Within r²SCAN+rVV10, Hf(NEtMe)4 adsorbed on bare α-Al2O3(0001) (0.73 intact molecules per nm²) is found to have a shortest Hf-O bond length between adsorbate and surface of 2.38 Å, a shortest N-Al bond length between adsorbate and surface of 1.89 Å, a largest Hf-N bond length change upon adsorption of 0.322 Å, a largest C-N bond length change upon adsorption of 0.060 Å and a largest C-H bond length change upon adsorption of -0.022 Å.
Hf(OiPr)4 adsorbed on TiN(111), with a full layer of O in the places of the next N, and H on one O in three (coverage 0.62 per nm², intact) was studied in r²SCAN+rVV10 (remark: an idealized termination), where its shortest Hf-O bond length between adsorbate and surface equals 2.20 Å, its shortest H···O hydrogen-bond distance (surface O-H donor) equals 1.39 Å, its largest Hf-O bond length change upon adsorption equals 0.110 Å and its largest C-O bond length change upon adsorption equals 0.035 Å.
Within r²SCAN+rVV10, Hf(OiPr)4 adsorbed on amorphous SiO2 with 2.1 OSiMe3 and 2.1 OH per nm² (0.69 intact molecules per nm²) (remark: one small patch, and a learned potential made the glass; the surface is metastable, as it has a lower form; at best metastable, as a reacted form is lower in r2SCAN+rVV10) is found to have a shortest Hf-O bond length between adsorbate and surface of 2.47 Å, a shortest H···O hydrogen-bond distance (surface O-H donor) of 1.82 Å, a largest Hf-O bond length change upon adsorption of 0.081 Å, a largest C-O bond length change upon adsorption of 0.020 Å and a largest-magnitude change in C-C bond length on adsorption (signed) of -0.011 Å.
HfBr4 adsorbed on Mo(110), with half a layer of O in threefold hollows (2×1) (coverage 0.89 per nm², intact) was studied in vdW-DF2 (remark: partly dissociated, with a bond stretched by over 18%), where its shortest Hf-O bond length between adsorbate and surface equals 2.09 Å.
Within r²SCAN+rVV10, Hf(NMe2)4 adsorbed on bare rutile SnO2(110) (0.78 intact molecules per nm²) (remark: the gap nearly closes, so it's sensitive to the cell and method) is found to have a shortest Hf-O bond length between adsorbate and surface of 2.10 Å, a shortest N-Sn bond length between adsorbate and surface of 2.23 Å, a largest Hf-N bond length change upon adsorption of 0.321 Å, a largest C-N bond length change upon adsorption of 0.043 Å and a largest C-H bond length change upon adsorption of -0.022 Å.
Within r²SCAN+rVV10, Hf(OiPr)4 adsorbed on amorphous HfO2 with 6.7 OH per nm² (0.42 intact molecules per nm²) (remark: one small patch, and a learned potential made the glass) is found to have a shortest Hf-O bond length between adsorbate and surface of 2.15 Å, a shortest O-Hf bond length between adsorbate and surface of 2.17 Å, a shortest H···O hydrogen-bond distance (surface O-H donor) of 1.59 Å, a largest Hf-O bond length change upon adsorption of 0.236 Å and a largest C-O bond length change upon adsorption of 0.033 Å.